First-principles data

We ran DFT (PBE) on pyrochlore calcium pyrotantalate (remark: doubtful: it includes the strain energy of another functional's geometry) and found that its formation energy is -3.11 eV per atom. As measured, SnO2 (P42/mnm) has a band gap of 3.6 eV (n-type). When rutile tin dioxide in No. 136 is calculated with PBE+D3, the calculated smallest direct gap is 0.913 eV. We ran r2SCAN+rVV10 on BrNiS in No. 59 and found that its density of states within about 0.2 eV of the Fermi level is 0.527 states/eV per atom. In the lab, SrCoO3 (Pm-3m) shows an ordered moment of 2.1 μB (cubic perovskite, polycrystal, for Co, electrochemical synthesis). We ran PBEsol+U on cubic perovskite strontium cobaltite in No. 221 and found that its density of states within about 0.2 eV of the Fermi level is 0.550 states/eV per atom, its spin polarisation near the Fermi level is -60.56 % and its largest spin moment on one atom is 2.497 μB. We ran MACE-MPA-0 (machine-learned potential) on O10TaTi5 in No. 38 and found that its lowest optical phonon at the zone centre (negative if imaginary) is -90.18 cm⁻¹. When BBaGaH2O3 in No. 176 is calculated with DFT (PBEsol), the density is 4.678 g/cm³, the mean distance to the nearest neighbour is 1.660 Å, the lattice constant a is 5.043 Å, the lattice constant c is 8.637 Å and the mean distance from the H site to its first shell of neighbours is 1.662 Å. We ran AM05 on GeSiTaTi in No. 47 (-4.5% biaxial strain in the (001) plane) (remark: doubtful: the average over energy may be far from the value at the Fermi level itself, and can even change the other way) and found that its density of states within about 0.2 eV of the Fermi level is 0.528 states/eV per atom. When CuLa2S6Ti in No. 225 is calculated with DFT (PBEsol), the lattice constant a is 9.249 Å, the density is 4.882 g/cm³ and the mean distance to the nearest neighbour is 2.491 Å.